{"compound": "KLaZr2O6", "space_group": "P4/mmm", "method": "PBEsol", "volume [Å3/atom]": 13.9}
{"compound": "orthorhombic MnFeCoNi", "space_group": "#25", "system": "-1.6% (001) biaxial strain", "method": "PBEsol", "volume [Å3/atom]": 10.1}